DFT results

## La6GaSn2, (10-10) slab, about 7 Å thick (on the ordered crystal's own axes), with Sc for the outermost La
PBEsol+SOC results
work function: 3.33 eV

## Ti6NbMoC4 [R3m, No. 160], H_{i}^{×}, 24-atom cell, from the pure elements
WC results
remark: doubtful: it includes the strain energy of another functional's geometry
formation energy: -1.09 eV

## Cu4Zn2Sn2SeS7 [P1, No. 1], close pair
r2SCAN results
calculated gap between filled and empty levels: 0.339 eV

## V4SiSb2(101) [I4/mcm, No. 140], 4.2 Å film
WC results
remark: doubtful: it includes the strain energy of another functional's geometry
surface energy: 1.64 J/m2

## NiSi2 [Fm-3m, No. 225], Ti_{Si}, 1 in 16
MACE-MPA-0 (machine-learned potential) results
substitution energy: -0.74 eV

## Rb5Cl4I(010) [C2/m, No. 12], 9.4 Å film
PBEsol results
surface energy: 0.21 J/m2

## Be2SeTe [I-42d]
MGGAC results
remark: doubtful
electron effective mass: 0.35 m_e

## GaAl6N3P4 [R3m]
LDA results
calculated gap between filled and empty levels: 0.000 eV

## Ca2RhPt3Si4 [P-4m2, No. 115], Vac_{Pt}^{×} (4-fold site), 40-atom cell, from the pure elements
HSE06 results
remark: doubtful: it includes the strain energy of another functional's geometry
formation energy: 3.22 eV

## MnAuAg(100) [I4mm, No. 107], 6.6 Å film
HSEsol results
magnetic moment: 1.56 μB/atom

## CaAg2Ge2(100) [I4/mmm, No. 139], 4.3 Å film
r2SCAN results
remark: doubtful
density of states within about 0.2 eV of the Fermi level: 0.602 states/eV per atom

## AuGa, (10-10) film, about 10 Å thick, with In for the outermost Ga
PBEsol results
work function: 4.13 eV

## RbScTe2 [R-3m, No. 166]
TASK results
electron effective mass: 0.81 m_e

## Ca4Al3Si [Pmm2, No. 25], As_{Si}, 1 in 4
PBEsol results
substitution energy: -1.18 eV

## Cs2MgCl4 [I4/mmm]
r2SCAN results
formation energy: -2.26 eV/atom

## Co2Cu2Ag3Al [P4mm, No. 99]
LDA results
density of states within about 0.4 eV of the Fermi level: 0.795 states/eV per atom
largest spin moment on one atom: 1.578 μB

## ScMo2Fe9 [R-3m, No. 166], Vac_{Mo}^{×}, 36-atom cell, from the pure elements
r2SCAN results
remark: doubtful: it includes the strain energy of another functional's geometry
formation energy: 2.11 eV

## Ti6Bi2N(0001) [P-3m1, No. 164], 9.6 Å film
HSE06 results
work function: 3.97 eV

## RePt3Fe4 [Fmm2, No. 42]
PBEsol results
remark: not the ground state; doubtful
magnetic moment: 1.00 μB/atom

## B2 MgTb, Mn_{Mg}, 25% Mn
HSE06 results
remark: doubtful: the cells may be in different spin or electronic states, so their differences needn't come from the stated change
density of states within about 0.4 eV of the Fermi level: 0.699 states/eV per atom
spin polarisation near the Fermi level: 5.54 %
net spin moment of the cell: 31.52 μB
largest spin moment on one atom: 6.291 μB

## RhCo2Ni(11-20) [P3m1, No. 156], 3.8 Å film
PBEsol results
work function: 4.57 eV

## Ti6CBi2(101) [I4/mmm, No. 139], 14.5 Å film
WC results
remark: doubtful: it includes the strain energy of another functional's geometry
surface energy: 1.34 J/m2

## GaAl3Sb4 [P3m1, No. 156], Vac_{Sb}^{×} (site 1 of 4), 32-atom cell, from the pure elements
LDA results
remark: doubtful: it includes the strain energy of another functional's geometry
formation energy: 3.47 eV

## PtNiCuAl3 [P3m1, No. 156], Vac_{Pt}^{×}, 36-atom cell
r²SCAN+SOC results
density of states within about 0.4 eV of the Fermi level: 0.260 states/eV per atom